{"compound": "NiCr2GeO6", "space_group": "R3", "method": "r²SCAN+U", "shear modulus [GPa]": 118, "Young's modulus [GPa]": 302}
{"compound": "iron dioxide", "space_group": "Ima2", "method": "r²SCAN+U", "shear modulus [GPa]": 7, "Young's modulus [GPa]": 19}